First-principles data

| crystal | space group | method | remark | formation energy per atom [eV/atom] | experimental value |
|---|---|---|---|---|---|
| YO2 | C2/m | r2SCAN | - | -3.2 | - |
| InAl2PAs2 | Immm | r2SCAN | - | -0.2 | - |
| RhAuCu4 | F-43m | MS-B86bl | - | 0.1 | - |
| RbAgHfF6 | P312 | PBEsol | - | -2.9 | - |
| LaYPtPd | F-43m | rVV10 | - | -1.0 | - |
| Zr3Ga | Pmmn | SCAN+rVV10 | - | -0.3 | - |
| Ti2MoRu | Fm-3m | rSCAN | - | -0.4 | - |
| Ni10SnSi | C2/m | BLYP | doubtful: it includes the strain energy of another functional's geometry | 0.0 | - |
| Ir2CuGa | Fm-3m | r2SCAN | - | -0.2 | - |
| Sn7PbO12 | P1 | LDA | doubtful: it includes the strain energy of another functional's geometry | -1.5 | - |
| Y2Se2S | P-1 | PET-OMat-S (machine-learned potential) | - | -2.0 | - |
| CuInSn | R-3m | PBEsol+D3(BJ) | doubtful: it includes the strain energy of another functional's geometry | 0.0 | - |
| BaSnF6 (barium hexafluorostannate) | Cmme | SCAN+rVV10 | - | -3.3 | - |
| Cs3Au3P2 | R-3m | SCAN | doubtful: it includes the strain energy of another functional's geometry | -0.7 | - |
| Ti2VAlC2 | P63mc | r²SCAN+SOC | - | -0.8 | - |
| Y2AlInBr8 | P-1 | LDA | - | -1.7 | - |
| Ag2SiTe3 | Cmc21 | AM05 | doubtful: it includes the strain energy of another functional's geometry | 0.0 | - |
| Y2TeSe3 | P-4m2 | r2SCAN | doubtful: it includes the strain energy of another functional's geometry | -1.7 | - |
| LuAuO2 | R-3m | MACE-MPA-0 (machine-learned potential) | - | -2.4 | - |
| Ta3Nb3Ir2 | Pmm2 | LAK | doubtful: it includes the strain energy of another functional's geometry | -0.6 | - |
| CsPN2 | Fd-3m | rVV10 | - | -0.4 | - |
| KIO3 | Pmn21 | LDA | doubtful: it includes the strain energy of another functional's geometry | -1.1 | KIO3 (P1): formation enthalpy = -508 kJ/mol, or -1.05 eV/atom (298 K) |
| Ag3PdAl3 | I4mm | PET-OMAD-S (machine-learned potential) | - | -0.3 | - |
| OsIn3 | P42/mnm | PBEsol | - | 0.0 | - |